DFT results

crystal, symmetry, case, experimental value, theory, computed band gap [eV]
GeTe, "P63/mmc, #194", on the lattice of SnTe, "unstrained GeTe (amorphous): optical gap = 0.5 eV (300 K, photon energy where absorption coefficient is 100 cm-1, optical absorption)", WC, 0.70
LiSc2Pt, "Fm-3m, #225", -, -, DFT-LDA, 0.00